DFT results

CsPbLaF₆ (space group P3) / PBE0 / high-frequency relative permittivity: 2.67 / min ω_opt(Γ): 36 cm^-1 / highest zone-centre vibrational frequency including the LO shift: 392 cm^-1
Th₂Cu₇Ga₃ (space group P2/m) / r²SCAN / G-modulus: 59 GPa / Young's modulus: 154 GPa
K₄GeSe₄ (space group Pnma) / r2SCAN, of the electrons alone, at long wavelengths / birefringence: 0.022 / index of refraction (n): 1.940
Ga₂GeTe (space group I-42d) / HSEsol / magnetic moment per atom: 0.00 μB/atom
LiBS₃ (space group P2₁/c) / r2SCAN+rVV10 / mean atomic volume: 18.0 A^3/atom
Nb (space group Im-3m) / r²SCAN / ωp,mid/ωp,max (principal values): 1 / solar absorptance of a flat surface: 31 % / visible light transmission (VLT) at 200 nm film thickness: 0.00 % / plasmonic quality factor −ε1/ε2 at 555 nm: 0.00 / R at 555 nm: 54 % / difference in reflectivity between polarization directions at a wavelength of 555 nm: 0 points
Y₂FeCrO₆ (space group P2₁/c) / r2SCAN+U / enthalpy of formation: -3.04 eV atom⁻¹
K₃SbS₄ (310) (space group I-43m) / r2SCAN+rVV10 (remark: perhaps lowered by a distortion) / surface energy σ: 0.48 J/m2
ScNb2B6 (space group P6/mmm), spin-orbit: if heavy / r²SCAN / phonon-limited resistivity along the most conductive direction at 300 K: 8.03 uOhm cm / resistivity anisotropy ρ_max/ρ_min: 1.68 / ρph(77 K) from Ziman's formula (r2SCAN, with any SOC correction): 0.52 uOhm cm / temperature coefficient of the phonon-limited resistivity at 300 K (r2SCAN, with any spin-orbit correction): 0.498 % per K / electron transport relaxation time τtr at 300 K (Drude model, r2SCAN, incl. any SOC correction): 16.8 fs / Drude plasma energy at the r2SCAN level, with any correction for the spin-orbit interaction: 5.60 eV
NiTeO₄ (space group P2₁/c) / Boltzmann equation in r2SCAN+U (remark: without scattering by spins) / lattice thermal conductivity anisotropy κ_max/κ_min at 300 K (r2SCAN+U, BTE): 1.63 / smallest principal value of the lattice thermal conductivity tensor at 300 K from the Boltzmann transport equation with r²SCAN+U: 15.82 W/(m·K) / average lattice thermal conductivity at 300 K from the Boltzmann transport equation with r2SCAN+U: 19.51 W/(m·K)
K₂AgIrCl₆ (space group P-3m1) / r2SCAN+rVV10 / bulk modulus K: 17 GPa
Y₂In₂Te (space group R-3m) / r²SCAN / ωp,mid/ωp,max (principal values): 1 / solar absorptance of a flat surface: 44 % / visible light transmission (VLT) at 10 nm film thickness: 41 % / plasmonic quality factor −ε1/ε2 at 633 nm: 0.30 / R at 633 nm: 54 % / difference in reflectivity between polarization directions at a wavelength of 633 nm: 9 points
YIn₃N₄ (space group Cm) / HSE / calculated band-gap energy: 1.34 eV
Sr₇In₃N₂ (100) (space group Cmmm) / r²SCAN / electron work function: 2.76 eV
Tc₈Co (211) (space group I4/mmm) / r²SCAN / electron work function: 4.40 eV
MgZnPtO₄ (110) (space group P4₁22) / r²SCAN / surface energy σ: 1.61 J/m2
MgFeVMo₃O₁₄ (space group P2₁) / derived from displacements and Berry phases for the dielectric response (r2SCAN+U) / mean polar phonon frequency: 190 cm^-1
WB4 (space group P63/mmc) / r²SCAN / mass per unit volume: 9.13 g/cc / energy above the convex hull of competing phases: 8 meV/atom / atomisation energy per atom: 6.79 eV atom⁻¹ / density of states at the Fermi level: 0.09 per eV per atom
Ag2CdZn3In2S8 (space group P1), (011) surface / r²SCAN / surface energy σ: 0.35 J/m2
Ag₃Se₄Cl (space group C2) / HSEsol / enthalpy of formation: -0.14 eV atom⁻¹
YZr₃Ir₂ (space group Pmc2₁) / r²SCAN / bulk modulus K: 123 GPa
GdCuSi₂ (space group Cmcm) / r²SCAN / enthalpy of formation: -0.62 eV atom⁻¹
α-Cu(IO₃)₂ / r2SCAN+U+rVV10 / largest atomic magnetic moment: 0.74 Bohr magnetons / saturation magnetic polarisation Js: 0.00 T / ferromagnetic stabilization energy relative to the lowest competing magnetic order: -1 meV per magnetic atom
LaGaTe2 (space group P21/m) / r²SCAN / magnetic moment per atom: 0.00 μB/atom
Mg₃HgS₄ (110) (space group Pmn2₁) / r²SCAN / surface energy σ: 0.50 J/m2
Sc₂SnO (space group Pnma) / r²SCAN / magnetic moment per atom: 0.09 μB/atom
RbPrO₂ (space group R-3m) / r²SCAN / bulk modulus K: 75 GPa
AgMg₂AlS₄ (space group Pmn2₁) / HSE06+D3 / calculated minimum direct band gap: 4.05 eV / mass per unit volume: 3.04 g/cc / energy above the convex hull of competing phases: 50 meV/atom
Y₃ScS₆ (010) (space group Pnnm) / r²SCAN / surface energy σ: 0.84 J/m2
Ca₂Al₃Ge (space group R-3m) / r²SCAN / mean atomic volume: 20.6 A^3/atom
MgCdGe₂P₄ (space group I-4), temperature: 600, carriers: electrons, doping: 19 / r²SCAN / AMSET peak σS² along the most favourable axis divided by σS² along the least favourable axis at equal n-type doping and 600 K: 1.1 / maximum n-type thermoelectric figure of merit at 600 K for an assumed κL: 1.54 / CBM deformation potential E_def: 1.9 eV / clamped-ion permittivity ε∞ used for AMSET transport calculations: 9.5
AgCd₂AlSe₄ (space group Pmn2₁) / r²SCAN / G-modulus: 16 GPa / Young's modulus: 44 GPa